hydroxylated (0001) surface of α-Al2O3 with a bridging OH density of 15.3 nm⁻², surface O atom (bonded to 2 Al, and to Si of the adsorbate; accepting an H bond from O; 0.1 Å above the adsorbate-free surface's top heavy atom) beside the adsorbed product of the step O-H* + SiH(NMe2)3 → O-SiH(NMe2)2* + HNMe2, at a coverage of 0.73/nm² | r2SCAN+rVV10 (remark: the product may have lower forms) | minimum O–Al bond length: 1.85 Å | largest bonded O–Al distance: 2.04 Å | substrate–adsorbate bond distance d(O–Si): 1.63 Å | hydrogen-bond distance to the H of the donor O–H group: 2.21 Å